DFT results

compound	space group	theory	result
C14H12ClNO	Pc	r2SCAN+rVV10	electrons per atom (filled shells, N 2p) 3.5; band centre from the valence band top (filled shells, N 2p) -4.16 eV; electrons per atom (filled shells, Cl 3p) 5.1; band centre from the valence band top (filled shells, Cl 3p) -3.49 eV
PtBa6As2	C2/m	r2SCAN+rVV10	electrons per atom (filled shells, Ba 5p) 6.0; band centre from the Fermi level (filled shells, Ba 5p) -14.28 eV; electrons per atom (filled shells, Pt 5d) 9.5; band centre from the Fermi level (filled shells, Pt 5d) -3.07 eV; electrons per atom (filled shells, As 4s) 1.8; band centre from the Fermi level (filled shells, As 4s) -9.71 eV
NiTmGe2	Cmcm	r²SCAN	electrons per atom (filled shells, Tm 5d) 2.2; band centre from the Fermi level (filled shells, Tm 5d) -3.12 eV; electrons per atom (filled shells, Ni 3d) 8.9; band centre from the Fermi level (filled shells, Ni 3d) -2.50 eV; electrons per atom (filled shells, Ge 4s) 1.3; band centre from the Fermi level (filled shells, Ge 4s) -9.43 eV
Al8Ir4B	I41/acd	r²SCAN	electrons per atom (filled shells, Ir 5d) 8.1; band centre from the Fermi level (filled shells, Ir 5d) -3.30 eV; electrons per atom (filled shells, Al 3p) 2.1; band centre from the Fermi level (filled shells, Al 3p) -3.85 eV; electrons per atom (filled shells, B 2p) 2.3; band centre from the Fermi level (filled shells, B 2p) -5.00 eV
C6H22N4O16P4Zn4	P-1	r2SCAN+rVV10	electrons per atom (filled shells, C 2p) 2.9; band centre from the valence band top (filled shells, C 2p) -5.26 eV; electrons per atom (filled shells, P 3p) 1.1; band centre from the valence band top (filled shells, P 3p) -4.88 eV; electrons per atom (filled shells, O 2p) 5.1; band centre from the valence band top (filled shells, O 2p) -2.67 eV
CaSn	Cmcm	r²SCAN	electrons per atom (filled shells, Sn 5s) 1.6; band centre from the Fermi level (filled shells, Sn 5s) -7.61 eV; electrons per atom (filled shells, Sn 5p) 3.6; band centre from the Fermi level (filled shells, Sn 5p) -2.37 eV
ordered Ba0.5Ca0.5ZrO3	Cmmm	r²SCAN	electrons per atom (filled shells, Ba 5p) 5.9; band centre from the valence band top (filled shells, Ba 5p) -10.25 eV; electrons per atom (filled shells, Zr 4d) 1.8; band centre from the valence band top (filled shells, Zr 4d) -2.78 eV; electrons per atom (filled shells, O 2p) 5.1; band centre from the valence band top (filled shells, O 2p) -1.71 eV
SiH2S	Pmmn	r2SCAN+rVV10	electrons per atom (filled shells, Si 3p) 2.2; electrons per atom (filled shells, H 1s) 1.1; band centre from the valence band top (filled shells, H 1s) -3.65 eV; electrons per atom (filled shells, S 3p) 4.6; band centre from the valence band top (filled shells, S 3p) -2.09 eV